single Al adatom on Ni(111) with both in-plane lattice constants reduced by 1.5%
functional: RPBE
closest Ni separation at the energetically most favourable adsorption site: 2.37 Å
adatom height at the lowest-energy site, relative to the outermost atom of the clean surface: 1.87 Å
q_Bader at the most stable adsorption site: 0.98 e
adatom local spin magnetic moment, magnitude, by Hirshfeld analysis at the energetically most favourable site: 0.10 μB
hcp versus fcc hollow energy difference, hcp minus fcc: -0.007 eV